Computed values

| Compound | Space group | System | Theory | Remark | Result |
|---|---|---|---|---|---|
| WN | No. 221 | vanadium replacing tungsten | r2SCAN | - | partial charge on vanadium from Bader analysis 1.47 e; local magnetic moment on V 0 μB; trace of the relaxation volume tensor -3.0 Å^3; minimum V-N distance 2.02 Å |
| TaN | No. 187 | brittle cleavage along a (10-10) sheet of V solutes occupying Ta lattice sites, WC-type, V areal density 2.95 nm⁻² = 1 per 4 primitive cells of the cleavage plane, neutral cell, 1.70 Å interlayer cut, one side N-terminated and the other Ta-terminated, V ending up on the relaxed Ta side | r2SCAN | r2SCAN probably overstates the clean faces' magnetism | partial charge on vanadium from Bader analysis 1.34 e; minimum V-N distance 2.083 Å; height of vanadium relative to the outermost substrate atom -0.41 Å; local magnetic moment on V 0.86 μB |